{"formula": "near-interface O vacancy in Al₂O₃/Al₀.₂₅Ga₀.₇₅N(0001)", "case": "1.1 Å from the N-face Al₀.₂₅Ga₀.₇₅N (0001̄) interface (interface 2) into the amorphous Al₂O₃", "xc": "TASK", "remark": "one site in one model; a nearby site is lower; a lower state of another sort isn't counted; the defect moves or rebonds away from this site; a lower structure may be missing; the same calculation in HSE06 missed its lab check", "defect transition level (+2/0) above E_V of Al₀.₂₅Ga₀.₇₅N [eV]": 1.00}
{"formula": "N vacancy near the interface of a Si₃N₄ layer on the polar faces of Al₀.₂₅Ga₀.₇₅N", "case": "N-face (0001̄) Al₀.₂₅Ga₀.₇₅N/a-Si₃N₄ interface 2, site 1.4 Å into the Si₃N₄, bonded to 3 Si", "xc": "HISS", "remark": "one site in one model; not converged with the cell's size; the same calculation in HSE06 missed its lab check", "defect transition level (+1/-1) above E_V of Al₀.₂₅Ga₀.₇₅N [eV]": 3.36}